Within PBE+D3(BJ), an isolated sheet of Hf2SSe2Te [Pm, #6] (2L) is found to have an energy of cleavage of 0.4 J m⁻².
The (110) surface of InTiF4 [P-43m] (7.3 Å film) was studied in PBEsol (remark: doubtful: it includes the strain energy of another functional's geometry), where its surface energy equals 0.1 J m⁻².
Cd5S2Se2Te [I-4m2] was studied in MACE-MPA-0 (machine-learned potential) (remark: without LO-TO splitting), where its top zone-centre optical mode equals 248 1/cm.
Within PBE, a neutral Al antisite on the P site in Al4AsP3 [P-43m, #215] (32-atom host supercell) is found to have a calculated gap between the highest occupied and lowest unoccupied levels of 0.000 eV.
MgAl7 [P-6m2, #187] was studied in MEAM (force field), where its isotropic aggregate V_S equals 3.313 km s⁻¹ and its Θ_D (elastic) equals 426.3 K.
Within PBE, the (100) facet of CdZn4S5 [I-4m2, #119] (t_film = 3.9 Å) is found to have a mean NN distance of 2.289 Å, a height difference between the highest and lowest nuclei in the film of 2.488 Å and a smallest interatomic separation of 2.264 Å.
Substitutional B on the C site in HfZrCN [R3m, #160] (1 out of 7) was studied in LDA, where its mean density of states in a window of roughly ±0.4 eV centred on E_F equals 0.244 states/eV per atom.
Within HSE06, HfZr2TiS8 [Amm2, #38] is found to have a calculated lowest direct band-gap energy E_dir of 1.979 eV.
Within PBE, substitutional Bi on the Ge site in pyrochlore yttrium pyrogermanate (1 out of 8) is found to have an a-axis length of 10.14 Å, an average of the 6 shortest interatomic distances from the doping site of 2.199 Å and a relative change in volume per atom of 3.698 %.
An isolated sheet of Ga2TeSe [R3m, #160] (layer number N = 1) was studied in rSCAN (remark: doubtful), where its VBM depth below vacuum equals 5.4 eV.
Within HSEsol, the (001) facet of SiGe [Pmma, #51] (slab thickness 11.1 Å, H-passivated) is found to have a calculated lowest direct band-gap energy E_dir of 1.773 eV.
Measurements on unstrained SiC (4H, P63mc) find a band gap of 3.25 eV (300 K). 4H-silicon carbide [P63mc, #186] (+1% biaxial strain in the (0001) plane) was studied in PBEsol, where its calculated largest energy gap near the Fermi level equals 2.123 eV and its calculated gap between the highest occupied and lowest unoccupied levels equals 2.123 eV.
SnSiO4 [Pmn21, #31] was studied in PBEsol+D3(BJ), where its hole eff. mass (directional harmonic avg.) equals 1.893 m0.
Within PET-OMat-S (machine-learned potential), MnCo3 [Pmmm, #47] is found to have a VRH shear modulus G of 117.5 GPa, an E_VRH of 255.7 GPa, a Poisson's ratio (Voigt–Reuss–Hill average) of 0.088, a polycrystalline longitudinal elastic wave velocity v_l of 5.397 km s⁻¹, an isotropic aggregate V_S of 3.628 km s⁻¹ and a Θ_D (elastic) of 534.0 K.
The (100) facet of SnBi [I-4m2, #119] (t_film = 12.4 Å) was studied in PBEsol, where its E_vac − E_F equals 4.0 eV.
Al2NP [Pmc21] was studied in PBE, where its heat of formation equals -0.8 eV per atom.
The (10-10) facet of NiAs-type nickel bismuthide [P63/mmc, #194] (t_film = 14.2 Å) was studied in PBEsol (remark: doubtful: the k-mesh, or the interpolation on it, may be too coarse), where its mean density of states in a window of roughly ±0.2 eV centred on E_F equals 0.719 states/eV per atom.
Within optB88-vdW, a neutral Ta antisite on the Mo site in TaMoS2Se2 [R3m, #160] (24-atom host supercell) is found to have a mean density of states in a window of roughly ±0.4 eV centred on E_F of 0.464 states/eV per atom.
Within r2SCAN, a neutral Ru vacancy in hcp Ru [P63/mmc] (36-atom cell) is found to have a mean density of states in a window of roughly ±0.4 eV centred on E_F of 0.800 states/eV per atom.
The (100) facet of TiW4 [C2/m, #12] (t_film = 6.5 Å) was studied in PET-OMat-S (machine-learned potential), where its surface energy equals 3.4 J m⁻².
Within PBE+D3(BJ), a neutral S-on-W antisite in WMoS4 [R3m] (24-atom cell) (remark: doubtful) is found to have a net μ_spin per cell of 0.375 μ_B and a maximum atom-resolved spin moment of 0.053 μ_B.
Within PBEsol, the (100) surface of CuVOTe [P4/nmm] (5.4 Å film) is found to have a mean density of states in a window of roughly ±0.2 eV centred on E_F of 0.474 states/eV per atom, a spin polarization near the Fermi level of 40.11 % and a maximum atom-resolved spin moment of 2.091 μ_B.
Substitutional Cl on the O site (6-fold site) in BaTiO3 (BTO) [Cmm2, #35] (+2.4% biaxial strain in the (110) plane, 1/18 doping) was studied in PBE, where its a-axis length equals 5.718 Å, its b-axis length equals 5.773 Å, its c-axis lattice parameter equals 4.304 Å, its average of the 2 shortest interatomic distances from the doping site equals 2.414 Å and its relative change in volume per atom equals 2.493 %.
The (100) facet of InAlP2 [P-4m2, #115] (t_film = 10.0 Å) was studied in r2SCAN, where its mean NN distance equals 2.418 Å, its height difference between the highest and lowest nuclei in the film equals 8.674 Å and its smallest interatomic separation equals 2.319 Å.